## ScHf₅Co₆ (#65)
r²SCAN results
plasma frequency ω_p: 3.92 eV
rms electron group velocity at E_F: 5.11 ×10⁵ m/s
resistivity–mean free path product (ρλ): 17.2 ×10⁻¹⁶ Ω m²
plasma frequency along the direction where it is lowest: 3.74 eV
plasma frequency along the direction where it is highest: 4.09 eV
ρλ product along the best axis: 16.0 ×10⁻¹⁶ Ω m²

## Y4Pd12Cu (Im-3m)
r²SCAN results
plasma frequency ω_p: 3.75 eV
rms electron group velocity at E_F: 6.15 ×10⁵ m/s
resistivity–mean free path product (ρλ): 22.7 ×10⁻¹⁶ Ω m²